{"formula": "pre-reaction complex for the gas-phase abstraction reaction Al(CH3)2Cl + NH2 → Al(CH2)(CH3)Cl + NH3", "case": "doublet spin state", "xc": "PW6B95-D3(BJ)//ωB97X-D3(BJ)", "remark": "not checked against measurements", "enthalpy at 298 K relative to the separated reactants [kJ/mol]": -132.8}
{"formula": "NbF5···CH3CH2OH precursor complex on the gas-phase protolysis pathway to Nb(CH3CH2O)F4 + HF", "case": "multiplicity: singlet", "xc": "PW6B95-D3(BJ)//ωB97X-D3(BJ)", "remark": "not checked against measurements", "enthalpy at 298 K relative to the separated reactants [kJ/mol]": -93.3}
{"formula": "reactant complex of the gas-phase abstraction Cu(dmap)2 + CH3 → Cu(CH3N(CH3)CHCH(CH3)O)(dmap) + CH4", "case": "singlet; dmap: 1-dimethylamino-2-propoxide", "xc": "r²SCAN-D4//ωB97X-D3(BJ)", "remark": "not checked against measurements", "enthalpy at 298 K relative to the separated reactants [kJ/mol]": -55.3}
{"formula": "reactant complex of the gas-phase protolysis Ni(tmeda)Cl2 + H2O2 → Ni(tmeda)(OOH)Cl + HCl", "case": "triplet; tmeda: tetramethylethylenediamine", "xc": "PW6B95-D3(BJ)//ωB97X-D3(BJ)", "remark": "not checked against measurements", "enthalpy at 298 K relative to the separated reactants [kJ/mol]": -69.9}